First-principles data

Formula & Symmetry & Case & Functional & Result \\
\hline
K2 N2 Ti1 & Ibam & ISPIN = 1 & r2SCAN+rVV10 & modulus of rigidity 20 GPa; tensile modulus 54 GPa \\
Li1 Ni2 O4 & Imma & - & DFT (r2SCAN) & mean atomic volume 9.2 Å^3/atom \\
Fe1 Si2 U1 & Pbcm & - & DFT (r2SCAN) & maximum on-site magnetic moment 1.94 Bohr magnetons; saturation magnetic polarisation J$_{s}$ 0.00 T; magnitude of the spin polarization at the Fermi level 0.0 %; magnetic energy difference ΔE = E$_{other}$ − E$_{FM}$ (lowest-energy other order) -15 meV per magnetic atom \\
BPO4 & I-43d & - & DFT (r2SCAN) & formation enthalpy -2.43 eV/atom \\
spinel trinickel tetraselenide & - & - & DFT (r2SCAN) & formation enthalpy -0.37 eV/atom \\
Co1 Cs3 S3 & C2/m & - & DFT (r2SCAN) & calculated density 3.78 g/cm³; decomposition energy ΔE$_{d}$ (compound minus competing phases) 7 meV atom⁻¹; cohesive energy (E$_{coh}$) 3.30 eV/atom \\
As1 Ti1 Zr1 & I4/mmm & - & DFT (PBE) & formation enthalpy -0.99 eV/atom \\
Li2ThSe3 & R-3 & - & rev-vdW-DF2 & calculated density 5.58 g/cm³; decomposition energy ΔE$_{d}$ (compound minus competing phases) 66 meV atom⁻¹ \\